tetragonal SnHfSi2O8 [#119], neutral missing Sn atom, 48-atom cell
functional: DFT (PBE)
net μ_spin per cell: 3.999 μB
highest spin moment of any atom: 0.297 μB